r²SCAN + T-matrix and Boltzmann transport predicts that a Zr substitutional on Zn (Zr_Zn) in wurtzite zinc oxide (charge state +2, free-carrier scattering neglected, defect concentration 1 × 10²⁰ cm⁻³, directionally averaged) (remark: this method missed its lab check on dopants that give free carriers; the defect's scattering is probably a little low; the change in the bonds probably reaches beyond the atoms calculated) has a 200 K lattice thermal conductivity of 41.6 W/(m·K), a 400 K lattice thermal conductivity of 22.4 W/(m·K) and a 600 K lattice thermal conductivity of 15.0 W/(m·K).
PBEsol (partly with r²SCAN force constants) + T-matrix and Boltzmann transport predicts that a P substitutional on As (P_As) in zinc-blende boron arsenide (charge q = 0, n_def = 1×10²⁰ cm⁻³) (remark: the same calculation in r2SCAN missed its lab check) has a 200 K lattice thermal conductivity of 349 W/(m·K), a 400 K lattice thermal conductivity of 209 W/(m·K) and a 600 K lattice thermal conductivity of 157 W/(m·K).
PBEsol (partly with r²SCAN force constants) + T-matrix and Boltzmann transport gives Zn on C's site in 4H-SiC (P63mc) (4H polytype, hexagonal (h) C site, neutral, 2 unpaired electrons, 1e20 defects/cm³, averaged over directions) (remark: the same calculation in r2SCAN missed its lab check; leaves out scattering by the defect's spin or reorientation; may not be converged in the phonon mesh; from a small supercell, whose images affect the defect strongly; sensitive to a small gap between the defect's levels) a 200 K lattice thermal conductivity of 176 W/(m·K), a 400 K lattice thermal conductivity of 91.5 W/(m·K) and a 600 K lattice thermal conductivity of 66.5 W/(m·K).
HSE06 (partly with r²SCAN force constants) + T-matrix and Boltzmann transport gives a C substitutional on Ga (C_Ga) in cubic gallium arsenide (defects of charge -1 at 1 × 10²⁰ cm⁻³, no scattering by free electrons or holes) (remark: the same calculation in r2SCAN missed its lab check on dopants that give free carriers; the defect's scattering is probably a little low; from a small supercell, whose images affect the defect strongly; the force constants are rough) a 200 K lattice thermal conductivity of 30.1 W/(m·K), a 400 K lattice thermal conductivity of 18.5 W/(m·K) and a 600 K lattice thermal conductivity of 13.5 W/(m·K).
PBEsol (partly with r²SCAN force constants) + T-matrix and Boltzmann transport predicts that a Be substitutional on In (Be_In) in zinc-blende indium arsenide (F-43m, cubic) (defects of charge -1 at 1 × 10²⁰ cm⁻³, no scattering by free electrons or holes) (remark: the same calculation in r2SCAN missed its lab check on dopants that give free carriers; the defect's scattering is probably a little low; the host's gap nearly or wholly closes in this functional) has a 200 K lattice thermal conductivity of 21.2 W/(m·K), a 400 K lattice thermal conductivity of 10.8 W/(m·K) and a 600 K lattice thermal conductivity of 6.93 W/(m·K).
HSE06 (partly with r²SCAN force constants) + T-matrix and Boltzmann transport predicts that Cr on B's site in BN (F-43m) (charge +1, 2 unpaired electrons, no free-carrier scattering, 1e20 defects/cm³) (remark: the same calculation in r2SCAN missed its lab check on dopants that give free carriers; the defect's scattering is probably a little low; leaves out scattering by the defect's spin or reorientation; from a small supercell, whose images affect the defect strongly) has a 200 K lattice thermal conductivity of 589 W/(m·K), a 400 K lattice thermal conductivity of 336 W/(m·K) and a 600 K lattice thermal conductivity of 285 W/(m·K).
r²SCAN + T-matrix and Boltzmann transport predicts that interstitial H in zinc-blende AlAs (F-43m) (charge +1, no free-carrier scattering, 1e20 defects/cm³) (remark: this method missed its lab check on dopants that give free carriers; the defect's scattering is probably a little low; rough, as an atom is too loosely held to be harmonic) has a 200 K lattice thermal conductivity of 46.8 W/(m·K), a 400 K lattice thermal conductivity of 28.7 W/(m·K) and a 600 K lattice thermal conductivity of 21.0 W/(m·K).
PBEsol (partly with r²SCAN force constants) + T-matrix and Boltzmann transport predicts that a Ce substitutional on Al (Ce_Al) in α-alumina (charge state +1, free-carrier scattering neglected, defect concentration 1 × 10²⁰ cm⁻³, directionally averaged) (remark: the same calculation in r2SCAN missed its lab check on dopants that give free carriers; the defect's scattering is probably a little low; may not be converged in the phonon mesh) has a 200 K lattice thermal conductivity of 36.2 W/(m·K), a 400 K lattice thermal conductivity of 18.5 W/(m·K) and a 600 K lattice thermal conductivity of 13.0 W/(m·K).